Formula & Symmetry & Method & Remark & Net moment [μB/atom] \\
\hline
CuMnZn$_2$ & Pmmm & PBEsol & doubtful: the cells may differ in a second way, such as a distortion that only some of them made, so their differences needn't come from the stated change & 0.65 \\